crystal  symmetry  system  functional  remark  result
intermediate in the aqueous oxidation of the Ge-Si bond of GeH(SiH3)(OH)-SiH3 (a cluster model of SiGe) by H2O2 with HF  -  3 further explicit waters, etchant at 1 mol/L, its parts already together, multistep oxidation; at this point: with the bond whole  ωB97M-V/SMD//B3LYP-D4  -  Ge-Si Wiberg bond order (bond to the leaving group) 0.41; IAO net charge q(Ge) of the central atom 0.15 e; IAO charge q(Si) of the leaving atom 0.94 e
Ni(PF3)4* → Ni(PF3)3* + PF3* on the (110) face of NiAl, Al/Ni-terminated, with 2.4 CH3 nm⁻² preadsorbed  -  slab cell with a surface area of 1.64 nm²  RPBE//rev-vdW-DF2  the reactant is unbound in this method, so this means little  forward activation barrier from the adsorbed reactant 1.57 eV
α-alumina  -  Cl(O)-Zr(Al) pair, charge 0, spin 1, about C1 symmetry, nucleus: Cl with 3 Al at 2.11 to 2.26 Å and 1 Zr at 2.35 Å, part of the defect, 2.35 Å from the atom with the most spin  PBEsol on HSE06 geometries  the ground state is unsure; the isotropic part lacks core polarization; in a test radical the isotropic part was over 25% off the all-electron value  isotropic part of the ³⁵Cl hyperfine interaction -3.02 MHz; anisotropic ³⁵Cl hyperfine parameter b (A∥ = a + 2b) 1.41 MHz
NbC (niobium carbide)  Fm-3m  platinum diffusing by the vacancy mechanism, substituting for C, as a complex with a vacant C site  r2SCAN meta-GGA  not checked against measurements  binding energy of the solute–vacancy pair (positive values mean binding) -0.01 eV
pristine palladium (111) substrate  -  C atom (in C6H14NSi; bonded to 3 H and C; one of 4 alike) of reacted SiH3(NiPr2) (split into C6H14NSi (on Pd) and 3 × H (on Pd)), θ = 0.95 nm⁻²  r2SCAN+rVV10  other products may be lower  r(C-H) 1.09 Å; interatomic distance between bonded C atoms 1.53 Å; z coordinate relative to the highest non-hydrogen atom of the slab without adsorbate 3.9 Å
Si dangling bond (backed by three C) with P in place of the Si near the interface of nitrided SiO2 on the polar faces of 4H-SiC  -  depth 0.7 Å into 4H-SiC measured from interface 1, the (0001) Si face of 4H-SiC facing nitrided SiO2  r2SCAN meta-GGA  one site in one model; not checked against measurements  passivation reaction energy (negative if exothermic) exchanging atoms with black P and Si (Fermi level at mid-gap of 4H-SiC) -0.17 eV
gas-phase protolysis Pt(CH3)3Cp + HI → Pt(CH3)2CpI + CH4  -  -  PBE0-D3(BJ)//ωB97X-D3(BJ)  the same calculation in ωB97M-V missed its lab check on activation energies  singlet TS enthalpy at 298 K with respect to the isolated reactants (step 1 of 2) 74.8 kJ/mol
2×1-reconstructed Ge(001), otherwise H-terminated  -  reaction Si(SiH3)4(g) → Si(SiH3)3* + SiH3* (dissociative adsorption) at the two atoms of one dimer (bare Ge and bare Ge), in-plane supercell area 2.56 nm²  r2SCAN+rVV10  this method missed its lab check on barriers; a lower path may exist  activation barrier relative to the adsorbed state 0.82 eV; ΔE‡ measured from the infinitely separated reactants 0.21 eV; E_a,rev 2.49 eV; effective energy barrier (largest climb from any state to any later state on the path) 0.82 eV
SiF3-SiF3 silicon cluster model with its Si-Si bond oxidized by HO2⁻ in aqueous solution  -  extra explicit H2O: 3, etchant: 1 mol/L, reaction type: multistep oxidation  PBE0-D3(BJ)/SMD//B3LYP-D4  this method missed its lab check  overall free-energy barrier ΔG‡ (25 °C, largest climb from the reactants or any earlier minimum) 28.8 kJ/mol; lg(k/s⁻¹) per bond from Eyring theory at 25 °C and c(etchant) = 1 mol/L 7.7
solid Lu(C5H4SiMe3)3 (C5H4SiMe3 has SMILES C[Si](C)(C)c1cc[cH-]c1)  -  crystalline molecular solid, Pbca phase, Z = 8 per primitive cell  rev-vdW-DF2  -  ⟨Lu–C⟩ 2.638 Å; shortest intermolecular d(C···H) 2.69 Å; shortest H···H contact between neighboring molecules 2.17 Å; shortest C···C contact between neighboring molecules 3.47 Å
Ru substituting for Ti at the coincidence interface of C54 TiSi2(001) with two sheets of graphene  -  substituting on the most compressed Ti site, one solute atom per 0.59 nm², matched at 1:4 surface cells, rotated by 0.1°, graphene strained by -2.8% and -3.4%, with a the shortest axis and c the longest  r2SCAN+rVV10  not checked against measurements; an idealized interface, with no sites tried inside the graphene  solute segregation energy, referenced to a substitutional site in bulk TiSi2 (negative values favour segregation) 0.18 eV
a-In–Ga–Zn–O with cation ratio In:Ga:Zn = 1:2:1  -  Ga atom (with a share of the trapped electrons; neighbours O at 1.84, 1.85 and 2.04 Å; nearest metal In at 2.71 Å; 2.52 Å from the defect) at interstitial H (charge -1; as a hydroxyl; nearest metals Ga at 2.4 Å, Ga at 2.5 Å, In at 3.1 Å, Ga at 3.3 Å and Ga at 3.3 Å)  r2SCAN ΔSCF  not checked against measurements; a learned potential made the glass; metals trap two of the electrons, and in HSE06 such forms are almost never as stable as charge +1; includes a lasting rearrangement of the glass; without the cell's charged background, about 0.2 eV higher per unit of positive charge  ΔE_B(Ga 2p) with respect to the pristine-film Ga average -0.47 eV
one Au adatom at the triangular-microfaceted B step of the Ru(0001) surface  -  -  DFT (PBEsol)  -  total-energy difference, adatom at the base of the step minus adatom on the terrace -0.575 eV
amorphous Ga-Zn mixed oxide with a molar Ga-to-Zn ratio of 1:2  -  Ga atom (bonded to 5 O; to 4 O without the defect; 3.58 Å from the defect) at an O vacancy (charge +2; the missing O was bonded to 1 Ga and 2 Zn; nearest metals Zn at 1.7 Å, Ga at 2.6 Å, Zn at 3.1 Å, Zn at 3.2 Å and Ga at 3.3 Å)  r2SCAN meta-GGA  such values missed their lab check; a learned potential made the glass; the sign means little, as η is near 1  C_Q (e²qQ/h) of ⁷¹Ga 23.0 MHz; quadrupolar asymmetry 0.96
bare Co(0001)  -  N atom (bonded to N, and to 3 Co of the surface) of intact adsorbed N2O, coverage 1.19 per nm²  r2SCAN ΔSCF on r2SCAN+rVV10 geometries  not checked against measurements; at best metastable, as a reacted form is lower  N 1s XPS BE shift (ref. N bonded to N in N2O gas, adsorbate-free surface WF added) -5.75 eV; initial-state component of the N 1s binding-energy shift with respect to N bonded to one other N in the free N2O molecule (vacuum-referenced by adding the adsorbate-free surface's work function) -0.44 eV; screening contribution to the N 1s binding energy shift vs. N bonded to N in gaseous N2O (adsorbate-free surface work function added) -5.31 eV
reaction Rh(EtCp)(cod)* → Rh(EtCp)* + cod* on Rh(111) precovered with 5.7 NH per nm²  -  1.57 nm² cell, cod: 1,5-cyclooctadiene  RPBE//rev-vdW-DF2  the barrier may be too high, as the path starts above the reactants' lowest state; DFT didn't follow the whole path  E_TS − E(gas-phase reactant) 3.60 eV
the reactant complex of the gas-phase protolysis MoI4 + (CH3)2NNH2 → Mo(CH3N(CH3)NH)I3 + HI  -  triplet  r2SCAN-D4//ωB97X-D3(BJ)  not checked against measurements  relative enthalpy ΔH at 298 K (isolated reactants taken as zero) -68.5 kJ/mol
initially bare Si(100), with buckled dimers (p(2×2)), then modified (added Br: 13.5 per nm²)  -  recoil ejection of Br from the surface, kick along the outward normal to the Br atom, which has 1 Br-Si bond to the surface and is outermost, 1.18 nm² cell at 0 K  RPBE on r2SCAN geometries  the same calculation in r2SCAN missed its lab check on differences between elements' cohesive energies  unrelaxed removal energy of neutral Br (all atoms fixed) 3.24 eV
an SnS-type monolayer of SiGeSe2 (Si and Se above, Ge and Se below)  -  lowest form kept from a search in a 2×2 cell, on the polar form's lattice, space group P1  r2SCAN+rVV10  not checked against measurements; only roughly relaxed, and may have returned to the polar or another known form  magnitude of ΔV across it 0.41 V; distance between the top and bottom atomic planes 3.51 Å
elementary step Si3H8(ads) → SiH3SiH2SiH2(ads) + H(ads) on CsCl-structured RuSi(110) terminated by both Ru and Si, at a trimethylenemethane precoverage of 2.1 nm⁻²  -  0.97 nm² cell, tmm: trimethylenemethane  r2SCAN+rVV10//rev-vdW-DF2  the same calculation in rev-vdW-DF2 missed its lab check on clean surfaces' barriers; the surface itself rearranges; an adsorbate has partly split  reverse activation energy relative to the separately adsorbed products 1.37 eV
near-interfacial V_O defect containing 2 added H atoms, m-HfO2(001) on a-SiO2  -  a-SiO2 side of interface 1, d = 6.2 Å  HSE06 hybrid DFT  one site in one model; its depth differs with its charge  total spin magnetic moment (q = +2) 0.00 Bohr magnetons
H_i close to the Si(001)–Si2N2O boundary  -  4.5 Å from interface 2 in a-Si2N2O, bonded to 1 N for q = +1 and to 1 N for q = -1  HSE06 hybrid DFT  one site in one model; one charge is only metastable; its rebonding leaves an atom further out short of a bond; the H stays a proton, with its electrons on the stack's own atoms; its depth differs with its charge; this method missed its lab check  Fermi level above the amorphous Si2N2O VBM at which charge states 0 and -1 have equal formation energy 0.98 eV; separation between the amorphous Si2N2O conduction-band edge and the 0/-1 trap level, E_C − E_t 4.03 eV
AlH3(N(CH3)3) adsorbed on Al/Ir-terminated IrAl(110) precovered with 15.6 Ir per nm²  -  slab cell with a surface area of 1.02 nm²  rev-vdW-DF2  this method missed its lab check on clean surfaces; a bond is so stretched that an adsorbate may be little more than its pieces; an adsorbed state may be short-lived; it may split as it lands  ΔE_ads (negative for stable adsorption) -4.03 eV
vitreous Y2Si2O7  -  one H2O molecule  transition-state theory on r2SCAN on r2SCAN+rVV10 geometries  not checked against measurements; a learned potential made the glass; may hold only below about 10^-6 Pa; for the intact gas, which may also react with the glass; uncertain by an order of magnitude or more; a real film may be far more permeable; in some cells the gas reacts beyond the saddle, or a lower path may be missing, or what the saddle joins is unconfirmed, or the barrier is only a lower bound for its path, or one of the path's saddles is unconfirmed, so the barrier may be too low, or the top is approximate, as no saddle converged  log10 of the permeation coefficient in mol/(m·s·Pa) (low-pressure limit, 25 °C, median of 5 cells) -42.4